Within ωB97X-D3(BJ), the reactant complex of the gas-phase reaction Hf(N(CH3)2)3Cp + HOSiH2OSiH2OH → Hf(OSiH2OSiH2OH)(N(CH3)2)2Cp + HN(CH3)2 (singlet; path: direct proton transfer from the second OH; second reactant: a molecular model of a pair of neighbouring silanols; surface modeled: silica) is found to have a Hf–O distance (bond formed in the reaction) of 2.25 Å, a Hf-O Mayer bond order (bond formed by the reaction) of 0.36, a H–N distance (bond formed in the reaction) of 4.95 Å, a H-N Mayer bond order (bond formed by the reaction) of 0.00, a H–O distance (bond formed in the reaction) of 1.92 Å and a H-O Mayer bond order (bond formed by the reaction) of 0.09.